formula; symmetry; method; remark; alloy formation energy referenced to the Fm-3m phases of copper and aluminum [meV atom⁻¹]
AlCu; P4/mmm, #123; DFT-PBE; doubtful: it includes the strain energy of another functional's geometry; -154.6